Simulation summary

amorphous Al2O3 between W(110) electrodes with 6.2 more O per nm², added F atom (bonded to 1 Al at 1.81 Å and 1 W at 2.06 Å with an angle of 126°; 1.8 Å into the amorphous Al2O3 from the electrode's outer plane) at F on O's site (1.8 Å into the amorphous Al2O3 from the electrode's outer plane) in a stack
functional: LAK ΔSCF on r2SCAN geometries
remark: atoms' shifts narrowly missed their lab check; one small model of the interface; the stack has a lower, rebuilt form; includes a wider rearrangement of the stack; atoms move off their sites; the oxide's binding energies are probably too high
F 1s XPS peak position in binding energy (E_F = 0, calibrated to one measured peak): 685.68 eV

clean (101̄0)-oriented AlN surface, F atom (in BF2; bonded to B, and to Al of the surface) of reacted BF3 (split into BF2 (on Al and N) and F (on Al)), θ = 1.08 nm⁻²
functional: PBEsol ΔSCF on r2SCAN+rVV10 geometries
remark: its lab check passed, but had no case like this; other products may be lower
binding energy E_b of the fluorine 1s level with respect to the vacuum level of the surface without adsorbates (calibrated to one measured line): 693.21 eV

clean (101̄0)-oriented GaN surface, F atom (bonded to W; F-W 1.84 Å; one of 2 alike) of intact adsorbed WF6, θ = 1.01 nm⁻²
functional: HSE06 ΔSCF on r2SCAN+rVV10 geometries
remark: its lab check passed, but had no case like this; partly dissociated, with a bond stretched by over 18%; less sure, as electrons probably drifted into a level that the hole pulls down
binding energy E_b of the fluorine 1s level with respect to the vacuum level of the surface without adsorbates (calibrated to one measured line): 690.28 eV

clean m-HfO₂(1̄11), F atom (bonded to C; F-C 1.36 Å; one of 4 alike) of intact adsorbed hexafluorobutadiene, θ = 0.76 nm⁻²
functional: r2SCAN ΔSCF on r2SCAN+rVV10 geometries
remark: its lab check passed, but had no case like this; at best metastable, as a reacted form is lower
binding energy E_b of the fluorine 1s level with respect to the vacuum level of the surface without adsorbates (calibrated to one measured line): 692.10 eV

clean (100)-oriented MgO surface, F atom (bonded to 3 Mg of the surface) of reacted XeF2 (split into Xe (with no bond to the surface) and 2 × F (on Mg)), θ = 0.71 nm⁻²
functional: r2SCAN ΔSCF on r2SCAN+rVV10 geometries
remark: its lab check passed, but had no case like this; other products may be lower
binding energy E_b of the fluorine 1s level with respect to the vacuum level of the surface without adsorbates (calibrated to one measured line): 689.44 eV

hydroxylated m-ZrO₂(1̄11) at a bridging OH coverage of 4.5 nm⁻², F atom (bonded to C; one of 7 alike) of intact adsorbed octafluorocyclobutane, θ = 0.75 nm⁻²
functional: r2SCAN ΔSCF on r2SCAN+rVV10 geometries
remark: its lab check passed, but had no case like this
binding energy E_b of the fluorine 1s level with respect to the vacuum level of the surface without adsorbates (calibrated to one measured line): 694.19 eV

bare GaAs(110), F atom (bonded to C; F-C 1.40 Å; one of 2 alike) of intact adsorbed hexafluorobutadiene, coverage 0.74 per nm²
functional: PBEsol ΔSCF on r2SCAN+rVV10 geometries
remark: its lab check passed, but had no case like this
binding energy E_b of the fluorine 1s level with respect to the vacuum level of the surface without adsorbates (calibrated to one measured line): 690.85 eV

bare Si0.5Ge0.5(100), with buckled dimers (p(2×2)), F atom (bonded to Si of the surface) of reacted BF3 (split into BF2 (on Ge) and F (on Si)), coverage 0.82 per nm²
functional: PBEsol ΔSCF on r2SCAN+rVV10 geometries
remark: its lab check passed, but had no case like this; one random arrangement of the alloy; other products may be lower
binding energy E_b of the fluorine 1s level with respect to the vacuum level of the surface without adsorbates (calibrated to one measured line): 690.28 eV